Computed values

Crystal & System & Functional & Result \\
\hline
YCo2BGe & (100) film, about 7 Å thick (on the ordered crystal's own axes), with Ni for the outermost Co & DFT-PBEsol & average nearest-neighbor distance 2.165 Å; thickness excluding van der Waals radii 5.825 Å; nearest-neighbour distance from a substitution site to the rest of the slab 2.043 Å \\
Sb3AsS6 & Te atom occupying a S lattice site (Te_S) (site 4 of 6) in a sheet, 1 out of 18 & TASK & ionisation energy 5.4 eV \\